According to PBEsol, a neutral Ga antisite on the Ti site (11-fold site) in Ti5GaSi2 (titanium gallium silicide) (No. 140) (32-atom host supercell, chemical potentials taken from the elemental phases) has a formation energy E_f of 1.10 eV.
At the r²SCAN level, neutral interstitial Al in Mg9In2Al intermetallic (No. 123) (48-atom host supercell, chemical potentials taken from the elemental phases) (remark: doubtful) shows a formation energy E_f of 1.53 eV.
At the r²SCAN level, a neutral W antisite on the Ru site in WRuCo2 intermetallic (No. 123) (32-atom host supercell, chemical potentials taken from the elemental phases) shows a formation energy E_f of 0.72 eV.
According to r2SCAN+D3(BJ), a neutral Se vacancy in NbMoS2Se2 (P-6m2) (24-atom cell, from the pure elements) has a formation energy E_f of 3.21 eV.
At the SevenNet-l3i5 (machine-learned potential) level, a neutral U vacancy defect in UPS (No. 129) (24-atom host supercell, chemical potentials taken from the elemental phases) shows a formation energy E_f of 2.46 eV.
At the vdW-DF-cx level, a neutral N interstitial in Sr5Cu2O8 (I4/mmm) (45-atom cell, from the pure elements) (remark: doubtful: it includes the strain energy of another functional's geometry) shows a formation energy E_f of 2.70 eV.
At the mBEEF level, a neutral In vacancy defect (site 2 of 3) in ordered In0.375Ga0.25Al0.375As (No. 8) (48-atom host supercell, chemical potentials taken from the elemental phases) (remark: doubtful: it includes the strain energy of another functional's geometry) shows a formation energy E_f of 3.68 eV.
At the HSE06 level, neutral interstitial C in Sn2Ge5C (No. 6) (32-atom host supercell, chemical potentials taken from the elemental phases) (remark: doubtful: it includes the strain energy of another functional's geometry) shows a formation energy E_f of 1.77 eV.
At the HSE06 level, a neutral P vacancy defect in NiSiP2 (No. 115) (32-atom host supercell, chemical potentials taken from the elemental phases) (remark: doubtful: it includes the strain energy of another functional's geometry) shows a formation energy E_f of 2.78 eV.
According to r²SCAN, a neutral Nb antisite on the Ta site in HfTaNb intermetallic (No. 156) (27-atom host supercell, chemical potentials taken from the elemental phases) has a formation energy E_f of -0.08 eV.
According to r²SCAN, a neutral Sn-on-Ta antisite in Ti3TaSn2 (P-3m1) (54-atom cell, from the pure elements) has a formation energy E_f of 1.28 eV.
At the MACE-MPA-0 (machine-learned potential) level, a neutral Sn vacancy defect in ordered Ba0.5Ca0.5SnO3 (No. 31) (40-atom host supercell, chemical potentials taken from the elemental phases) shows a formation energy E_f of 9.38 eV.
At the r²SCAN level, a neutral Hf vacancy in HfZrAu2Ge4 (P4mm) (32-atom cell, from the pure elements) shows a formation energy E_f of 2.97 eV.
According to r2SCAN+D3(BJ), a neutral Ba interstitial in BaGeOsO6 (P312) (27-atom cell, from the pure elements) has a formation energy E_f of -1.42 eV.
At the MACE-MPA-0 (machine-learned potential) level, a neutral In antisite on the Al site in ordered In0.75Al0.25N (No. 31) (32-atom host supercell, chemical potentials taken from the elemental phases) shows a formation energy E_f of 2.54 eV.
According to r2SCAN+D4, a neutral Al antisite on the Ag site in La3Ag2Al7 intermetallic (No. 166) (48-atom host supercell, chemical potentials taken from the elemental phases) has a formation energy E_f of 0.27 eV.